Formula, Space group, Case, Method, Remark, Result
hexagonal GeNiZr, P63mc, -, MS-B86bl, -, "near-Fermi-level density of states (DOS, window half-width ≈ 0.2 eV) 0.264 states/eV per atom"
tetragonal Fe2NScV, P4/mmm, -, TM, -, magnetization M 0.19 μ_B/atom
alpha-V2O5, Pmmn, -1.5% biaxial strain in the (100) plane, MS1, -, "strain energy 3.449 meV atom⁻¹; average in-plane normal stress (+ tensile, − compressive) -2.089 GPa"
K2ScF5, P4/mmm, -, SG4, -, C11 33.57 GPa; C12 3.77 GPa; C13 6.37 GPa; C33 116.2 GPa; C44 -2.57 GPa
orthorhombic La3S4Sc, Cmmm, -, r2SCAN+SOC, -, average volume per atom 23.6 Å³/atom
tetragonal AgBaO2, P4/mmm, -, MACE-MPA-0 (machine-learned potential), -, average volume per atom 17.6 Å³/atom
orthorhombic Co3CuTi4, Pmmm, +4.5% shear deformation between [100] and [010], r2SCAN+rVV10, doubtful, "near-Fermi-level density of states (DOS, window half-width ≈ 0.2 eV) 0.617 states/eV per atom; spin polarization around the Fermi energy 43.96 %; largest atomic spin magnetic moment 1.442 μB; strain energy 7.829 meV atom⁻¹; shearing stress 4.123 GPa"
orthorhombic Nb5Ta, Cmmm, -, HISS, -, calculated bandgap 0.00 eV